{"compound": "C14H15BrO4S", "space_group": "P-1", "method": "r²SCAN+rVV10", "hole effective mass m_h* at 7° from [100] [m_0]": 2.8, "hole eff. mass (17° from [1−10]) [m_0]": 19, "effective mass of holes at 3° to the ab-plane normal [m_0]": 43}
{"compound": "Na2Li2TiS4", "space_group": "I-42m", "method": "r²SCAN", "m_h* (ab plane) [m_0]": 2.4, "hole effective mass along [001] [m_0]": 12}
{"compound": "lithium scandium oxide", "space_group": "I41/amd", "method": "r²SCAN", "m_h* (ab plane) [m_0]": 1.3, "hole effective mass along [001] [m_0]": 3.6}
{"compound": "La3TiSe6", "space_group": "Cmc21", "method": "r²SCAN+rVV10", "hole effective mass along [001] [m_0]": 9.6, "hole eff. mass (a direction) [m_0]": 33, "effective mass of holes in the b direction [m_0]": 41}
{"compound": "KAg2GaF6", "space_group": "P21/c", "method": "r²SCAN", "effective mass of holes in the b direction [m_0]": 5.7, "m_h at 7° to the (100) plane normal [m_0]": 9.3, "effective mass of holes at 7° to the c-axis [m_0]": 40}
{"compound": "BaTi(PO4)2", "space_group": "C2/m", "method": "r²SCAN", "effective mass of holes in the b direction [m_0]": 1.4, "effective mass of holes at 34° to the c-axis [m_0]": 2.7, "m_h at 34° to the (100) plane normal [m_0]": 23}
{"compound": "BaSn2Te3", "space_group": "Pmc21", "method": "r²SCAN+rVV10", "hole effective mass along [001] [m_0]": 0.57, "hole eff. mass (a direction) [m_0]": 0.92, "effective mass of holes in the b direction [m_0]": 1.3}
{"compound": "KAgMnBr4", "space_group": "P21/m", "method": "r²SCAN+U+rVV10", "effective mass of holes in the b direction [m_0]": 0.65}
{"compound": "RaLa2H8", "space_group": "Immm", "method": "r²SCAN", "hole eff. mass (a direction) [m_0]": 0.38, "hole effective mass along [001] [m_0]": 0.93, "effective mass of holes in the b direction [m_0]": 2.3}
{"compound": "Rb3KNp2Te6", "space_group": "C2/m", "method": "r²SCAN+rVV10", "effective mass of holes in the b direction [m_0]": 0.55, "hole effective mass along [001] [m_0]": 3.9}
{"compound": "Rb6AuBr3Cl2", "space_group": "C2/m", "method": "r²SCAN+rVV10", "effective mass of holes in the b direction [m_0]": 1.5}
{"compound": "MnIn2Zr2S6", "space_group": "C2/m", "method": "r²SCAN", "effective mass of holes at 3° to the ab-plane normal [m_0]": 0.19, "hole effective mass m_h* at 3° from [100] [m_0]": 0.64, "effective mass of holes in the b direction [m_0]": 2.2}